With HSE06 on r²SCAN geometries, we obtain for an O atom (bonded to 1 Ga and 3 Zn; 2.66 Å from the defect) at interstitial H (charge -1; as H on metal; nearest metals Ga at 1.7 Å, Ga at 2.0 Å, Zn at 2.9 Å, Ga at 2.9 Å and Ga at 3.4 Å) in underdense amorphous InGaZnO4 of density 5.53 g/cm³ (remark: such values missed their lab check; a learned potential made the glass; usually not the lowest form at this charge; includes a lasting rearrangement of the glass) a quadrupole coupling C_Q of ¹⁷O of -1.71 MHz.

With HSE06 on r²SCAN geometries, we obtain for an O atom (bonded to 2 Ga and 1 Zn at 1.82 to 2.01 Å) in a-In–Ga–Zn–O with cation ratio In:Ga:Zn = 1:2:1 (quenched, defect-free, sample ID 1) (remark: such values missed their lab check; a learned potential made the glass) a quadrupole coupling C_Q of ¹⁷O of 5.06 MHz.

With HSE06 on r²SCAN geometries, we obtain for an O atom (bonded to 1 In and 3 Zn; 3.28 Å from the defect) at an O vacancy holding one H (charge +1; as H on metal; the missing O was bonded to 1 In, 1 Ga and 1 Zn; nearest metals Ga at 1.9 Å, Zn at 2.3 Å, In at 2.6 Å, Zn at 3.0 Å and In at 3.5 Å) in a-In–Ga–Zn–O with cation ratio In:Ga:Zn = 4:2:3 (remark: such values missed their lab check; a learned potential made the glass) a quadrupole coupling C_Q of ¹⁷O of -0.93 MHz.

Calculations on an O atom (bonded to 2 In and 1 Zn at 1.99 to 2.09 Å) in amorphous In-Ga-Zn oxide (In:Ga:Zn = 5:1:3) (defect-free, quenched sample 1) with HSE06 on r²SCAN geometries (remark: such values missed their lab check; a learned potential made the glass) yield a quadrupole coupling C_Q of ¹⁷O of 4.47 MHz.